Computed values

With r²SCAN+rVV10, we obtain for the band of the bend of OH bonded to Ga and In (the higher in wavenumber of 2 such; one mode per cell) at the reacting site before the step O-AlCl2* + H2O → O-AlCl(OH)* + HCl (earlier: AlCl3 monomer binds at O-H and loses Cl as HCl) on amorphous InGaZnO4 with 6.9 OH/nm² (1.2 nm² cell) (remark: not checked against measurements; one small patch, and a learned potential made the glass) an infrared intensity (per cell, field normal to the surface) of 5.6 km/mol. Calculations on the band of the bend of OH bonded to Mg and Si (one mode per cell) at the reacting site after the step O-SiMe3* + MgCp2 → O-Mg(C5H5)* + Si(C5H5)Me3 (earlier: SiMe3(NMe2) binds at O-H and loses NMe2 as HNMe2) on (101) surface of α-cristobalite SiO2 with 4.9 Q³ silanols/nm² (1.6 nm² cell) with PBEsol (remark: not checked against measurements; the product may have lower forms) yield an infrared intensity (per cell, field normal to the surface) of 84 km/mol. Calculations on the band of the antisymmetric deformation of GeH3 bonded to Ge (4 modes per cell) at the reacting site after the step Ge2H6(g) → GeH3* + GeH3* (at the two atoms of one dimer (bare Ge and bare Ge)) on otherwise hydrogen-saturated 2×1 silicon (001) surface (2.4 nm² cell) with r²SCAN+rVV10 (remark: not checked against measurements; the product may have lower forms) yield an infrared intensity (per cell, field normal to the surface) of 5.5 km/mol. With PBEsol, we obtain for the band of the antisymmetric deformation of CH3 bonded to N (4 modes per cell) at the reacting site after the step N-Hf(NH2)(NMe2)2* + NH3 → N-Hf(NH2)2(NMe2)* + HNMe2 (earlier: Hf(NMe2)4 binds at N-H and loses NMe2 as HNMe2, then NH3 replaces the grafted group's NMe2 with NH2, releasing HNMe2) on β-Si3N4(0001) with 6.0 NH2/nm² and 6.0 NH/nm² (1.5 nm² cell) (remark: not checked against measurements; another conformer than in r2SCAN+rVV10; the product may have lower forms) an infrared intensity (per cell, field normal to the surface) of 5.9 km/mol. With rev-vdW-DF2, we obtain for the band of the antisymmetric deformation of CH3 bonded to Si (6 modes per cell) at the reacting site before the step O-SiMe3* + ZnEt2 → O-ZnEt* + SiMe3Et (earlier: SiMe3(NMe2) binds at O-H and loses NMe2 as HNMe2) on hydroxylated α-Al2O3(0001) surface with 15.3 bridging OH groups per nm² (1.4 nm² cell) (remark: not checked against measurements) an infrared intensity (per cell, field normal to the surface) of 9.1 km/mol. Calculations on the band of the Ru-C stretch of CH bonded to two C, Pt and Ru (mixed with the skeletal bend at CH bonded to two C, Pt and Ru; 2 modes per cell) at the reacting site after the step Pt(MeCp)Me3 → C9H15Pt* + H* (Pt(MeCp)Me3 dissociates at a C-H bond of the ring's methyl) on Ru(0001) (clean) (1.0 nm² cell) with r²SCAN+rVV10 (remark: not checked against measurements; the product may have lower forms) yield an infrared intensity (per cell, field normal to the surface) of 20 km/mol. With rev-vdW-DF2, we obtain for the band of the O-H stretch of hydrogen-bonded OH bonded to two Hf (the higher in wavenumber of 2 such; one mode per cell) at the reacting site before the step O-H* + O-HfCl3* → (O)2HfCl2* + HCl (earlier: HfCl4 binds at O-H and loses Cl as HCl; one surface proton had also moved) on hydroxylated monoclinic HfO2(001), with 7.6 bridging OH per nm² (1.1 nm² cell) (remark: not checked against measurements) an infrared intensity (per cell, field normal to the surface) of 3.8 km/mol. With r²SCAN+rVV10, we obtain for the band of the symmetric Ir-N stretch of NH2 bonded to two Ir (2 modes per cell) at the reacting site after the step N2H4 → NH2* + NH2* (N2H4 dissociates at its N-N bond) on Ir(111) (clean) (1.0 nm² cell) (remark: not checked against measurements; the product may have lower forms) an infrared intensity (per cell, field normal to the surface) of 0.1 km/mol.